Calculated properties

Calculations on a neutral Sr vacancy defect in monoclinic strontium disulfide (SrS2) in C2/c, No. 15 (simulation box of 24 atoms) with TASK (remark: doubtful: the moment doesn't fit the electron count, so bands are partly filled on this k-mesh) yield a cell spin magnetic moment of 1.673 μ_B and a max. atomic spin moment ms of 0.121 μ_B.
Calculations on a Cl substitutional on B in tetragonal scandium manganese iron boride ScMnFeB2 in I-4m2, No. 119 (25% Cl substitution) with HSE06 yield a N(E) within ~0.4 eV of EF of 0.282 states/eV per atom, a spin polarisation of the electronic states near the Fermi level of 13.44 %, a cell spin magnetic moment of 8.652 μ_B and a max. atomic spin moment ms of 2.762 μ_B.
Calculations on Ni2CuAl4 in Amm2 with MS1 (remark: doubtful: it includes the strain energy of another functional's geometry) yield a ΔEf of -0.5 eV atom⁻¹.
With PBEsol, we obtain for LiLuSTe in P3m1 a hole conductivity effective mass (directional harmonic mean) of 0.322 m0, a Hill-averaged shear modulus GH of 15.45 GPa, an aggregate Young's modulus Y (VRH) of 41.39 GPa, an elastic stiffness constant C11 of 86.14 GPa and an elastic stiffness constant C12 of 28.53 GPa.